At the DD-PBE0 on HSE06 geometries level, the (B$_{Al}$–Li$_{Al}$) defect complex in wurtzite AlN (charge -1, spin 1/2, about C1 symmetry, nucleus: N with 1 B at 1.60 Å and 2 Al at 1.95 to 1.96 Å, with the most spin) shows a ¹⁴N isotropic hyperfine coupling constant of 26.8 MHz, a dipolar hyperfine coupling T of ¹⁴N (A∥ = A$_{iso}$ + 2T) of 36.8 MHz, a ¹⁴N nuclear quadrupole coupling constant of 4.81 MHz and a site spin magnetisation (Voronoi-cell integration) of 0.779 electrons.

At the rev-vdW-DF2 level, Ni(CO)4 adsorbed on Ni/Si-terminated NiSi(111) precovered with 7.8 Ni per nm² (1.16 nm² cell) (remark: this method missed its lab check on clean surfaces; an adsorbed state may be short-lived; it may split as it lands) shows an adsorption energy (negative values indicate binding) of -2.62 eV.

According to rev-vdW-DF2, HCl adsorbed on Al-terminated Al3Ta(110) precovered with 9.3 C per nm² (1.4 nm² cell) (remark: the surface itself rearranges; an adsorbed state may be short-lived; the layer has a lower arrangement that the search missed; the search may have missed a lower arrangement of the layer; may include a further rebuilding of the surface) has a chlorine–hydrogen bond length in the adsorbate of 1.36 angstrom.

According to PBEsol, an isolated H adatom on the bare InAs(110) surface (remark: the same calculation in r2SCAN+rVV10 missed its lab check on barriers) has a ΔE$_{hop}$, easy direction of 0.867 eV and an activation energy for surface diffusion by hopping, second-lowest-barrier direction of 1.012 eV.

At the HSE06 level, the (As$_{N}$–As$_{N}$) defect complex in hexagonal GaN (charge +1, spin 1/2, about Cs symmetry, nucleus: N with 4 Ga at 1.92 to 1.96 Å, 3.32 Å from the atom with the most spin, mean of 2 alike) shows a ¹⁴N isotropic hyperfine coupling constant of 10.5 MHz, a dipolar hyperfine coupling T of ¹⁴N (A∥ = A$_{iso}$ + 2T) of 2.95 MHz, a ¹⁴N nuclear quadrupole coupling constant of 0.34 MHz, an EFG asymmetry (V$_{xx}$ − V$_{yy}$)/V$_{zz}$ of 0.29, a site spin magnetisation (Voronoi-cell integration) of 0.058 electrons and a l = 0 projected spin population in the atom's PAW sphere of 0.004 electrons.

According to RPBE on r²SCAN geometries, one impact of a neutral 50 eV Ar atom on bromine-terminated silicon (100) in the 2×1 reconstruction (one Br at each end of every dimer) (incident at 75° from the normal, on a line that passes 1.18 Å from Br 2.1 Å above the top and 0.66 Å from Br 2.1 Å above the top, slab at 0 K, at the moment of the greatest force on the projectile) (remark: not checked against measurements; one trajectory, not a mean) has a potential energy V (zero for the slab at rest with the projectile far away) of 8.52 eV.

At the optB88-vdW//rev-vdW-DF2 level, SiH$_{4}$ on Si-terminated TaSi$_{2}$(10-12) with 6.5 I atoms per nm² preadsorbed (slab cell with a surface area of 1.53 nm²) (remark: the same calculation in rev-vdW-DF2 missed its lab check on clean surfaces; the surface itself rearranges; an adsorbed state may be short-lived; the search may have missed a lower arrangement of the layer) shows an adsorption energy (negative values indicate binding) of -0.23 eV.

At the r2SCAN level, an O atom (bonded to 1 Ga and 3 Zn; to 4 Zn without the defect; 2.78 Å from the defect) at an O vacancy (charge 0; the missing O was bonded to 2 Ga and 2 Zn; nearest metals Ga at 1.2 Å, Ga at 1.6 Å, Zn at 2.4 Å, Zn at 2.4 Å and Zn at 3.4 Å) in a-GaZnO (Ga:Zn = 1:1) (remark: such values missed their lab check; a learned potential made the glass) shows a C_Q (e²qQ/h) of ¹⁷O of -4.88 MHz and an electric-field-gradient (EFG) asymmetry η of 0.59.

According to HSE06 on r²SCAN geometries, a Ga atom (neighbours O at 1.83, 1.85 and 1.93 Å; nearest metal Zn at 2.96 Å; 1.9 Å from the defect) with the most spin in its sphere at an O vacancy holding one H (charge 0; as H on metal; the missing O was bonded to 2 Ga and 1 Zn; nearest metals Ga at 1.7 Å, Ga at 1.9 Å, Zn at 2.0 Å, Zn at 3.1 Å and Ga at 3.3 Å) in amorphous Ga-Zn oxide (Ga:Zn = 2:1) (remark: a learned potential made the glass; it may ionize in a larger cell; this form is never the stable one in HSE06) has a site-projected s spin magnetisation (PAW sphere) of 0.155 electrons, a p-orbital spin population in the atom's PAW sphere of 0.128 electrons and an on-site d spin population (PAW sphere) of 0.008 electrons.

According to RPBE//r²SCAN+rVV10, the reaction H(surface) + HCl(g) → Cl(surface) + H2(g) on H-capped 4H-SiC(0001) with 6.1 H per nm² swapped for Cl (one H on every top Si before exchange) (0.98 nm² slab cell) (remark: r2SCAN+rVV10 missed its lab check on metals; on the hexagonally stacked one of this polytype's two terraces) has a mean differential reaction energy over the range from zero to this coverage of -0.46 eV and an average ΔE of reaction over the coverage range from 3.1 per nm² to the present coverage of -0.31 eV.

According to PBE0-D3(BJ)/SMD//B3LYP-D4, the aqueous Sn(OH)$_{3}$-OSn(OH)$_{3}$ + HF$_{2}$⁻ reaction (Sn–O cleavage, SnO$_{2}$ cluster model) (+4 explicit H₂O, c(etchant) = 1 mol/L, metal first coordinates the entering group, alternative to the most favorable path found) (remark: this method missed its lab check; the metal has fewer neighbors than in many solids, so may react far more easily than its film; the metal may hold too few waters; ωB97M-V's barriers on metals are below measured ones; forms with a further bridge, which can be much lower, were left out) has a ΔG‡(25 °C, largest rise from reactants or any earlier minimum) of 56.8 kJ mol⁻¹.

According to rev-vdW-DF2//r²SCAN+rVV10, the reaction O-SiH3* + HCOOH → O-SiH2(O2CH)* + H2 (co-reactant's ligand exchange; following O-H* + SiH3(NiPr2) → O-SiH3* + HNiPr2; the grafted Si is bonded to one O of the surface) on α-cristobalite SiO2(101) with 4.9 single silanols per nm² (1.63 nm² cell) (remark: not checked against measurements) has an adsorption energy E$_{ads}$ of the reactant (negative = exothermic) of -0.73 eV, a reaction energy from separated reactants to separated products of -0.83 eV, a reaction energy from separated reactants to separated products at the most favorable site found of -1.20 eV, a reaction energy from isolated reactants to adsorbed products (before desorption) of -0.87 eV and a volatile by-product desorption energy of 0.03 eV.

According to HSE06 on r²SCAN geometries, an O atom (bonded to 1 Ga and 2 Zn; 2.98 Å from the defect) at interstitial H (charge -1; as H on metal; nearest metals Ga at 1.7 Å, In at 1.8 Å, Zn at 3.0 Å, In at 3.0 Å and Zn at 3.1 Å) in amorphous 2:1:2 indium-gallium-zinc oxide (remark: such values missed their lab check; a learned potential made the glass; usually not the lowest form at this charge; includes a lasting rearrangement of the glass) has a C_Q (e²qQ/h) of ¹⁷O of 2.74 MHz.

According to ωB97M-V/C-PCM//B3LYP-D4, the oxidation of the Si–Si bond in the silicon cluster model SiF$_{3}$-SiH$_{2}$OH by HO$_{2}$⁻ in aqueous solution (3 additional explicit water molecules, 1 M etchant, stepwise oxidation) (remark: this method missed its lab check) has a complexation free energy at 25 °C (reactant complex minus separated reactants) of -31.1 kJ mol⁻¹, a ΔG(separated reactants → TS1) for Si-O formation with 3 H transfers at 25 °C of -6.3 kJ mol⁻¹, a G$_{rel}$ of the intermediate (adduct, 25 °C, separated reactants as reference) of -71.1 kJ mol⁻¹, a relative Gibbs energy of TS2 at 25 °C (forming Si–O, breaking Si–Si and O–O, 3 H transfers, separated reactants = 0) of -35.9 kJ mol⁻¹ and a product-complex free energy at 25 °C, referenced to the free reactants of -659.9 kJ mol⁻¹.

At the HSEsol level, Li on Be's site next to interstitial H in wurtzite BeO in P63mc (in its lowest form at each charge) (remark: the pair may not be bound; not checked against measurements) shows an E(0/2−) - E$_{VBM}$ of 6.40 eV, a rate of change with pressure of E$_{T}$ − E$_{V}$ for the (0/-2) level of 18 meV/GPa and a pressure coefficient of the energy separation from the (0/-2) level up to the CBM of 32 meV/GPa.

At the binary-encounter-Bethe (BEB) theory on G0W0 levels//ωB97X-D3(BJ) level, gaseous Ti(CH2Ph)Cl3 (name: (benzyl)trichlorotitanium) (remark: not checked against measurements) shows a Maxwellian-averaged ionization rate coefficient at an electron temperature of 2 eV of 7.9e-16 m³/s, a Maxwellian-averaged ionization rate coefficient at an electron temperature of 3 eV of 6.4e-15 m³/s, a Maxwellian-averaged ionization rate coefficient at an electron temperature of 5 eV of 4.2e-14 m³/s and a Maxwellian-averaged ionization rate coefficient at an electron temperature of 10 eV of 2.2e-13 m³/s.